DFT results

When a (101) superlattice of rutile TiO2 and SnO2 (3 and 1 cation planes in turn, stress-free) is calculated with HSE06 on r2SCAN+rVV10 geometries (remark: not checked against measurements; the rutile cell can't hold a distortion that may lower it), the total energy minus that of 0.75 rutile TiO₂ and 0.25 rutile SnO₂ combined is 54.3 meV per formula unit.